{"formula": "ordered Hf0.5Zr0.5Mo2N3", "sg": "R3", "case": "-1.6% biaxial strain parallel to (0001)", "xc": "PBE", "density of states within about 0.4 eV of the Fermi level [states/eV per atom]": 0.390, "energy relative to the unstrained cell [meV/atom]": 10.85, "mean in-plane stress, positive in tension [GPa]": -10.20}
{"formula": "ordered W0.2Mo0.8", "sg": "I4/mmm", "xc": "LDA", "remark": "doubtful: it includes the strain energy of another functional's geometry", "formation energy [eV per atom]": 0.39}